DFT results

PBEsol gives TiZrHfN₃ (No. 44) (-0.75% uniaxial strain along [100]) a V/N of 10.9 A^3/atom.